First-principles data

When monoclinic MgWO<sub>4</sub> (magnesium tungstate) (space group C2/c) is calculated with r2SCAN+rVV10, the hole mass (at 8° from a) is 1.2 m_e, the hole mass (at 8° from the normal to the ab plane) is 2.2 m_e and the hole mass (along b) is 19 m_e.
We ran r2SCAN+rVV10 on monoclinic Ge<sub>7</sub>F<sub>16</sub> (space group Cc) and found that its hole mass (at 2° from c) is 3.2 m_e and its hole mass (at 2° from the normal to the bc plane) is 25 m_e.
We ran r2SCAN+U on AgMnF4 (space group I41md) and found that its hole mass (in the ab plane) is 2.9 m_e and its hole mass (along c) is 4.4 m_e.
We ran DFT (r2SCAN) on rhombohedral Cu<sub>2</sub>Ra<sub>3</sub>H<sub>8</sub> (space group R-3m) and found that its hole mass (in the ab plane) is 4.9 m_e and its hole mass (along c) is 0.50 m_e.